| formula | symmetry | case | functional | remark | result |
|---|---|---|---|---|---|
| first transition state in the aqueous cleavage of the Si-C bond of Si(OH)3-CH2OH (a cluster model of a low-k film, as made or after a plasma) by F⁻ | - | 3 further explicit waters, etchant at 1 mol/L, associative path; at this point: Si-F forms | B3LYP-D4/C-PCM | - | Si–C distance to the leaving group 1.891 Å; abs(ν_imag) 144 cm⁻¹; forming Si–F bond distance 2.150 Å; bond angle between the attacking and departing groups 85 degrees |
| amorphous indium gallium zinc oxide with an atomic ratio of In:Ga:Zn = 5:1:6 | - | O atom (bonded to 2 In and 1 Zn at 1.92 to 2.14 Å), defect-free, melt-quenched sample 4 | DFT-r2SCAN | such values missed their lab check; a learned potential made the glass | ¹⁷O quadrupolar coupling constant C_Q 4.64 MHz; EFG asymmetry parameter η 0.18 |
| the aqueous equilibrium [In(C10H12N2O8)(H2O)2]⁻ ⇌ [In(C10H12N2O8)(OH)]²⁻ + H2O + H⁺ | - | ligand, in any protonation state: ethylenediaminetetraacetate | LC-ωPBE-D3(BJ)/SMD//B3LYP-D4 with no outer waters and a literature proton hydration energy | the same calculation in ωB97M-V/SMD missed its lab check; the method's mean absolute error on like measurements is 4.1 log units | pK_a at 25 °C 7.9 |
| palladium triphosphide (PdP3) | Im-3, #204 | - | optB88-vdW//rev-vdW-DF2 | not checked against measurements; counts from a falsely ferromagnetic state of an element | heat of formation (from solid Pd and black phosphorus) -0.25 eV per atom |
| reaction Ir(MeCp)(chd)* → Ir(cyclo[CH2CHCHCHCHCH])(MeCp)* + H* on Ir(111) precovered with 7.4 O per nm² | - | 1.61 nm² cell, chd: 1,3-cyclohexadiene | harmonic transition-state theory on optB88-vdW//rev-vdW-DF2 | the same calculation in rev-vdW-DF2 missed its lab check on clean surfaces' barriers; an adsorbed state may be short-lived; may be too fast, as any rise to the separated fragments isn't counted | log10(k1/s⁻¹), forward step, T = 200 °C 10.6; log10(k1/s⁻¹), forward step, T = 300 °C 11.0; log10(k1/s⁻¹), forward step, T = 400 °C 11.4 |
| melt-quenched amorphous InGaZnO4 (quench rate 3 K/ps) | - | H atom (neighbours Zn at 1.64 Å (which has 3 O), In at 2.17 Å (5 O); nearest O at 2.58 and 2.75 Å) at an O vacancy holding one H (charge 0; as H on metal; the missing O was bonded to 2 In, 1 Ga and 1 Zn; nearest metals Zn at 1.9 Å, Ga at 1.9 Å, In at 2.0 Å, In at 2.4 Å and Zn at 3.2 Å) | DFT-r2SCAN | not checked against measurements; a learned potential made the glass; it may ionize in a larger cell; this form is never the stable one in HSE06 | A_iso(¹H) 195 MHz; weakest principal hyperfine coupling to the hydrogen-1 nucleus 192 MHz; intermediate-magnitude principal value of the ¹H hyperfine tensor 195 MHz; principal value of A(¹H) with the largest magnitude 200 MHz |
| free-standing wurtzite (P6_3mc) GaN(10-10) slab with 6 cation layers | - | (2×1) cell, 2 HF(ads)/33 Å² on each side | PBEsol on r2SCAN+rVV10 geometries | not checked against measurements; sensitive to the arrangement of H | absolute vacuum-level difference between the two surfaces 0.00 eV |
| amorphous HfO2 with 6.7 OH per nm² | - | reaction [CH3S]* + Hf(NMe2)4 → NMe2* + [CH3S]Hf(NMe2)3 (Hf(NMe2)4 = tetrakis(dimethylamido)hafnium) at a full inhibitor layer of methanethiol (bound by MeSH + OH* → CH3S* + H2O; 3.3 per nm²), less one molecule per cell,, 1.19 nm² cell | rev-vdW-DF2//r2SCAN+rVV10 | not checked against measurements; from a constrained structure, not a true saddle; one patch of a glass that a learned potential made; the products lie above the transition state | transition-state energy relative to the separated reactants -0.48 eV |